crystal & symmetry & theory & result \\
\hline
barium silver bismuth oxide (BaAg2Bi2O6) & C2/m, no. 12 & r²SCAN & number of electrons in occupied 4d states per Ag atom 9.7; mean energy of the filled silver 4d states measured from the Fermi level -3.12 eV; number of electrons in occupied 5p states per Ba atom 5.9; mean energy of the filled barium 5p states measured from the Fermi level -11.94 eV; number of electrons in occupied 6s states per Bi atom 1.5; mean energy of the filled bismuth 6s states measured from the Fermi level -9.36 eV \\
Tl2SeBr2Cl4 & I4/m, no. 87 & r2SCAN+rVV10 & number of electrons in occupied 6s states per Tl atom 2.0; Tl 6s-band center vs. VBM (occupied states) -3.06 eV; number of electrons in occupied 6p states per Tl atom 0.7; number of electrons in occupied 4p states per Se atom 3.1; number of electrons in occupied 4p states per Br atom 5.2; Br 4p-band center vs. VBM (occupied states) -1.47 eV \\
C4H6O2S4 & P-1, no. 2 & r2SCAN+rVV10 & number of electrons in occupied 2p states per C atom 2.7; C 2p-band center vs. VBM (occupied states) -5.03 eV; number of electrons in occupied 1s states per H atom 0.7; H 1s-band center vs. VBM (occupied states) -5.62 eV; number of electrons in occupied 2p states per O atom 4.5; O 2p-band center vs. VBM (occupied states) -3.81 eV \\
Ni6Ge2B & P-62m, no. 189 & r²SCAN & number of electrons in occupied 2p states per B atom 2.8; mean energy of the filled boron 2p states measured from the Fermi level -4.62 eV \\
intermetallic BaCu2Ga3 & Cmcm, no. 63 & r²SCAN & number of electrons in occupied 5p states per Ba atom 5.9; mean energy of the filled barium 5p states measured from the Fermi level -13.90 eV; number of electrons in occupied 3d states per Cu atom 9.7; mean energy of the filled copper 3d states measured from the Fermi level -3.50 eV; number of electrons in occupied 4s states per Ga atom 1.2; mean energy of the filled gallium 4s states measured from the Fermi level -6.75 eV \\
PbAmF7 & P21 & r²SCAN & number of electrons in occupied 5f states per Am atom 6.1; Am 5f-band center vs. VBM (occupied states) -0.46 eV; number of electrons in occupied 2p states per F atom 5.5; F 2p-band center vs. VBM (occupied states) -4.57 eV \\
intermetallic La2RhPtIn4 & Amm2, no. 38 & r²SCAN & number of electrons in occupied 5d states per Pt atom 8.9; mean energy of the filled platinum 5d states measured from the Fermi level -3.52 eV; number of electrons in occupied 5s states per In atom 1.1; mean energy of the filled indium 5s states measured from the Fermi level -6.03 eV; number of electrons in occupied 5p states per In atom 2.0; mean energy of the filled indium 5p states measured from the Fermi level -2.84 eV \\
intermetallic SrMgNi4 & F-43m, no. 216 & r²SCAN & number of electrons in occupied 3d states per Ni atom 9.0; mean energy of the filled nickel 3d states measured from the Fermi level -1.65 eV \\